thermal ALD of Ru on Ru(10-11) from Ru(trimethylenemethane)(CO)3, followed by N2H4 (doses: 10 Pa for 2 s then 100 Pa for 10 s, with 5 s purges, tmm: trimethylenemethane) was studied in a mean-field microkinetic model on optB88-vdW//rev-vdW-DF2 (worse than guessing on published processes) (remark: this model missed its lab check; the model has no sink for the precursor's carbon, so any that stays limits growth; no growth of Ru, with solid C favoured; that may be false, as this functional puts deposition too far uphill), where its net Ru growth per cycle (100 °C) equals 0.00 atoms/nm², its net Ru growth per cycle (200 °C) equals 0.00 atoms/nm² and its net Ru growth per cycle (300 °C) equals 0.00 atoms/nm².